Computed values

DFT (r2SCAN) run on Cu3Au-type TiIr3 finished: density of electronic states at εF = 0.67 per eV per atom
DFT (r2SCAN) run on Zr12In3Al (#123) finished: E_f = -0.30 eV atom⁻¹
DFT (r2SCAN) run on YScAgAu (#99) finished: calculated E_gap with SO coupling = 0.00 eV
r2SCAN + spin-orbit coupling run on thallium dihydrogen phosphate (#14) finished: spin-orbit-induced spin splitting in the valence band = 0.00 meV, VB spin-splitting coefficient α = 0.00 eV Å, spin splitting of the conduction band = 0.00 meV, conduction-band spin-splitting coefficient α = 0.00 eV Å